DFT results

We ran DD-r²SCANH with spin-orbit coupling on BaZnF4 in I41/a and found that its DD-r²SCANH Eg(min. direct) − Eg(fundamental) is 0.00 eV.
We ran r²SCAN+rVV10 on Cu2BeF6 in P21/c and found that its largest atomic magnetic moment is 0.76 μB, its net magnetization is 0.00 T and its energetic preference for ferromagnetism over the lowest-lying alternative ordering is -6 meV per magnetic atom.
When TiFe in Pm-3m is calculated with linear response in r²SCAN, the r2SCAN electron-phonon coupling strength is 0.10.
We ran HSE on LiPbCl3 in R3c and found that its calculated min. direct gap is 5.10 eV.
When Hf3Pb intermetallic in I4/mmm, #139 is calculated with phonons alone in r²SCAN, at 300 K, the 300 K mean free path of conduction electrons is 4.4 nm.
When MnAgSb (manganese silver antimonide) in P4/nmm, #129 is calculated with r²SCAN, the largest atomic magnetic moment is 4.18 μB, the net magnetization is 0.00 T and the energetic preference for ferromagnetism over the lowest-lying alternative ordering is -269.1 meV per magnetic atom.
When CsBiSe2 (cesium bismuth selenide) in P2_1/c, #14 is calculated with r²SCAN+rVV10, the E_form is -0.88 eV atom⁻¹.
We ran r²SCAN on PbInSeBr in R3m and found that its E_form is -0.68 eV atom⁻¹.
We ran r²SCAN on K2LiVO4 (potassium lithium vanadium oxide) in C2/m, #12 (remark: without LO-TO splitting) and found that its top zone-centre optical mode is 882 cm⁻¹.
When K2AuBi in Cmcm is calculated with r²SCAN+rVV10, the electron density-of-states effective mass is 0.47 mₑ, the lightest principal electron mass is 0.18 mₑ, the heaviest principal electron mass is 0.89 mₑ, the energy of the next band above the CBM at the same k-point, relative to the CBM is 0.22 eV, the hole density-of-states effective mass is 1.45 mₑ and the mh* along the lightest direction is 1.15 mₑ.
When YCuTe2 (yttrium copper telluride) in P3m1, #156 is calculated with r²SCAN, the mean atomic volume is 28.2 Å3/atom.
We ran r²SCAN+rVV10 on cesium iodate in Pmn2_1, #31 and found that its E_form is -1.09 eV atom⁻¹. Experimentally, CsIO3 (phase not stated) has a formation enthalpy of -525.9 kJ/mol (298 K).
We ran r²SCAN+rVV10 on NaRh2AgBi2 intermetallic in P-3m1, #164 and found that its ρ_calc is 9.75 g/cm³, its energy relative to competing phases is 74 meV/atom, its atomisation energy per atom is 3.66 eV atom⁻¹ and its electronic DOS g(EF) is 0.39 per eV per atom.
When AlSi2O4(PO4) in P1 is calculated with r²SCAN (remark: without LO-TO splitting), the top zone-centre optical mode is 1221 cm⁻¹.
When BeCo2O4 in Fd-3m is calculated with r²SCAN+U, the calculated electronic band gap is 2.73 eV.
When KNaTe (potassium sodium telluride) in Pnma, #62 is calculated with r²SCAN, the magnetization M is 0.00 Bohr magnetons per atom.
When LuAlF6 in R-3 is calculated with r²SCAN, the E_form is -4.10 eV atom⁻¹.
We ran r²SCAN on YRh3C (yttrium rhodium carbide) in Pm-3m, #221 and found that its ρ_calc is 9.51 g/cm³, its energy relative to competing phases is 8 meV/atom, its atomisation energy per atom is 6.16 eV atom⁻¹ and its electronic DOS g(EF) is 0.09 per eV per atom.
When Hf2MoGe2 (hafnium molybdenum germanide) in P4/mbm, #127 is calculated with r²SCAN, the ρ_calc is 11.47 g/cm³, the atomisation energy per atom is 5.92 eV atom⁻¹ and the electronic DOS g(EF) is 0.26 per eV per atom.
We ran r²SCAN+rVV10 on InGaS3 (indium gallium sulfide) in Cmc2_1, #36 and found that its average in-plane hole effective mass is 1.56 mₑ.
We ran r²SCAN+rVV10 on Mo1 N1 Na3 O3 in Cm, #8 and found that its ρ_calc is 3.02 g/cm³, its energy relative to competing phases is 20 meV/atom and its atomisation energy per atom is 4.55 eV atom⁻¹.
When MgMnI6 (magnesium manganese iodide) in R3, #146 is calculated with r²SCAN+rVV10, the E_form is -0.69 eV atom⁻¹.
When KNaPdTe2 (potassium sodium palladium telluride) in Cmc2_1, #36 (spin polarization neglected) is calculated with r²SCAN, the E_form is -0.83 eV atom⁻¹.
When Ba2MgF6 (barium magnesium fluoride) in Cmce, #64 is calculated with r²SCAN, the calculated min. direct gap is 7.62 eV.
When NaRa intermetallic in Pm-3m, #221 is calculated with GGA-PBEsol, the Allen–Dynes logarithmic average frequency is 4.3 meV and the electron–phonon coupling constant times mean square phonon energy is 13 meV².
We ran r²SCAN+rVV10 with independent particles and HSE06's gap, at 589 nm on Cl1 I1 Sn1 in Pnma, #62 and found that its optical birefringence at λ = 589 nm (provided ħω is below the direct bandgap) is 0.324 and its refractive index at 589 nm (for photon energies below the direct gap) is 2.69.
When kyawthuite (bismuth antimonate) in C2/c, #15 is calculated with r²SCAN, the electron density-of-states effective mass is 1.38 mₑ, the lightest principal electron mass is 0.45 mₑ, the heaviest principal electron mass is 4.30 mₑ, the energy of the next band above the CBM at the same k-point, relative to the CBM is 0.80 eV, the hole density-of-states effective mass is 4.08 mₑ and the mh* along the lightest direction is 1.26 mₑ.
We ran r²SCAN on Cu2Si3P5 in C2 and found that its ρ_calc is 3.43 g/cm³, its energy relative to competing phases is 21 meV/atom, its atomisation energy per atom is 4.12 eV atom⁻¹ and its electronic DOS g(EF) is 0.41 per eV per atom.
When aluminum thiophosphate in P222, #16 is calculated with r²SCAN+rVV10, the ρ_calc is 2.04 g/cm³, the energy relative to competing phases is 23 meV/atom and the atomisation energy per atom is 3.93 eV atom⁻¹.
We ran r²SCAN+rVV10 on O4 Se1 Te1 in Ima2, #46 and found that its magnetization M is 0.00 Bohr magnetons per atom.
We ran r²SCAN on O2 Sb2 Te1 in Fmm2, #42 and found that its calculated min. direct gap is 1.82 eV.
We ran HSE on LaAcAl2O6 (lanthanum actinium aluminum oxide) in P4/mmm, #123 and found that its calculated min. direct gap is 5.26 eV and its calculated SOC-corrected band gap is 5.14 eV.